{"compound": "diamond (C)", "system": "substitutional Li (Li(C)), charge -2, spin 1/2, about C3v symmetry, nucleus: C with 4 C at 1.53 to 1.55 Å, 5.19 Å from the atom with the most spin, mean of 3 alike", "method": "hybrid DFT (HSE06)", "isotropic ¹³C hyperfine coupling a [MHz]": 6.97, "axial ¹³C hyperfine coupling b (A∥ = a + 2b) [MHz]": 1.06, "net spin on the atom (in its Voronoi cell) [electrons]": 0.007, "net s spin on the atom (in its PAW sphere) [electrons]": 0.001, "net p spin on the atom (in its PAW sphere) [electrons]": 0.004}
{"compound": "4H-SiC", "system": "defect pair of Cl substituting for C and Ti substituting for Si (Cl(C)–Ti(Si)), 4H polytype, charge +2, spin 1/2, on the quasi-cubic site of C and the quasi-cubic site of Si, about Cs symmetry, nucleus: C with 4 Si at 1.86 to 1.89 Å, 4.02 Å from the atom with the most spin, mean of 2 alike", "method": "DD-PBE0 on HSE06 geometries", "isotropic ¹³C hyperfine coupling a [MHz]": 15.1, "axial ¹³C hyperfine coupling b (A∥ = a + 2b) [MHz]": 1.04, "net spin on the atom (in its Voronoi cell) [electrons]": 0.011}